compound & case & method & remark & result \\
\hline
La$_{2}$Si$_{2}$O$_{7}$ in the amorphous state & reaction Si-O + HF → Si-F + H-O of one molecule with one Si-O bond, at one 1.61 Å bond picked as typical, with the attacked Si bonded to 4 O, and the leaving O to 1 Si and 3 La at angles of 94°, 96° and 145° to the bond & PBE0-D3(BJ) on r²SCAN+rVV10 geometries & the same calculation in r2SCAN+rVV10 missed its lab check on reaction energies; a learned potential made the glass; other bonds change too; the search is unsure in glasses with a metal; the attacked bond doesn't fully break & product-state energy with the free molecule plus empty glass as the zero of energy (negative = more stable) 0.63 eV \\
loss of one H atom from adsorbed HCOOH to the Mo(321) surface, leaving HCOO* and H*, at a C$_{6}$H$_{6}$ precoverage of 1.2 per nm² & 1.67 nm² cell & RPBE//rev-vdW-DF2 & not checked against measurements & ΔE of reaction with adsorbates at infinite separation -1.38 eV \\
C–H bond scission in adsorbed ethylcyclopentadienyl to give cyclo[C(CH$_{2}$CH$_{2}$)CHCHCHCH]* + H* on Ir(100) & - & optB88-vdW//rev-vdW-DF2 & not checked against measurements & ΔE of reaction with adsorbates at infinite separation -0.40 eV \\
Si$_{46}$N$_{32}$C$_{26}$H$_{28}$ model of a-SiCN:H at 21 at% H & reaction Si-H + H2 → Si-H + H2 of one molecule with one Si-H bond, at one 1.49 Å bond picked as typical, with the attacked Si bonded to 1 H, 2 N and 1 C, and the leaving H to 1 Si & r²SCAN+rVV10 & this method missed its lab check on reaction energies; the glass is a bond-switching model; this glass's gap and easiest reactions may be those of defects; an exchange, so it measures only a rearrangement of the glass & reaction energy (relative to the gas-phase molecule and pristine glass, by-product in the gas phase, negative if exothermic) 0.00 eV \\
HfF$_{4}$(100) facet & ligand transfer F* + CH3COOH → CH3COO* + HF, which hands CH3COO to a top Hf atom (originally bonded to 6 F), 1.52 nm² cell & RPBE//r²SCAN+rVV10 & not checked against measurements; the product has a lower form & energy of reaction between the separated reactants and the separated products 0.53 eV; E$_{des}$(product) 0.21 eV \\
the reaction SiHOC(CH3)(CHC(CH3)(O))* → acac* + SiH* on Ru(10-11) & acac: acetylacetonate & r²SCAN+rVV10//rev-vdW-DF2 & not checked against measurements & ΔE of reaction with adsorbates at infinite separation -0.98 eV \\
clean InAs(110) surface & etch step *InCl + Cl2(g) → *InCl-Cl + Cl (on 1 As), where Cl is shared with In (Cl2 splitting its Cl-Cl bond; once the site has reacted with 1 Cl2), 1.57 nm² cell & ωB97M-V//r²SCAN+rVV10 & not checked against measurements & energy of reaction, separated reactants to product -2.39 eV \\
Cl-covered monoclinic HfO$_{2}$($\bar{1}$11), 9.2 Cl atoms/nm² & ligand transfer Cl* + Zn(C2H5)2 → C2H5* + ZnCl(C2H5), which hands C2H5 to a top Hf atom (originally bonded to 4 O and 3 Cl), 1.31 nm² cell & r²SCAN+rVV10 & not checked against measurements; a far lower form of the product probably exists; includes the strain of a crowded layer; the product has a lower form & energy of reaction between the separated reactants and the separated products 0.87 eV \\